Crystal & Symmetry & Theory & Result \\
\hline
V$_2$FeGe & P2$_1$/m & r2SCAN & average net Bader charge per V atom 0.70 e; average net Bader charge per Fe atom -0.40 e; average net Bader charge per Ge atom -1.00 e \\
C13H8BrClFNO & No. 2 & r2SCAN+rVV10 & average net Bader charge per C atom 0.18 e; average net Bader charge per H atom 0.15 e; average net Bader charge per O atom -1.21 e; average net Bader charge per N atom -1.34 e; average net Bader charge per Br atom -0.05 e; average net Bader charge per Cl atom -0.26 e \\
ZrCrNi$_4$ & F$\bar{4}$3m & r2SCAN & average net Bader charge per Zr atom 1.59 e; average net Bader charge per Cr atom 0.58 e; average net Bader charge per Ni atom -0.54 e \\
ScSi2 & I41/amd & r2SCAN & average net Bader charge per Sc atom 1.48 e; average net Bader charge per Si atom -0.74 e \\